First-principles data

Compound, Symmetry, Case, Method, Result
TaTi2Ge, "Fm-3m, cubic", using the Ti2TaSn cell parameters, PBEsol, intrinsic resistivity at 300 K 49 μΩ-cm
BaCuGe, P-6m2, -, r²SCAN, calculated E_gap 0.0 eV
wolframite-type TaGaO4, -, "[100] axis strained by +1%, remaining dimensions unchanged", TASK, calculated smallest valence-to-conduction band gap at the same k-point 4.932 eV
Ag3CuTi2, "P-6m2, hexagonal", -1.5% biaxial strain parallel to (11-20), vdW-DF-cx, electronic DOS in a window of about ±0.2 eV centered on the Fermi energy 0.736 states/eV per atom; energy relative to the unstrained structure 5.124 meV/atom; mean biaxial stress (tension positive) -3.952 GPa
InAl4P4Sb, "I-4, tetragonal", -, GFN1-xTB (tight binding), compression modulus 73 GPa
SnAlNaTe3Se, "P1, triclinic", -, PET-OMat-S (machine-learned potential), aggregate shear-wave velocity VS 1.288 km/s; Debye temperature from elastic constants 128.8 K
Cd2CaCs2Se4, "C2/m, monoclinic", "(010) plane strained biaxially by -3%, remaining dimensions unchanged", LDA, calculated smallest valence-to-conduction band gap at the same k-point 1.302 eV
RhGaF6, "R-3, rhombohedral", -, HSE06, mean atomic volume 12 Å3/atom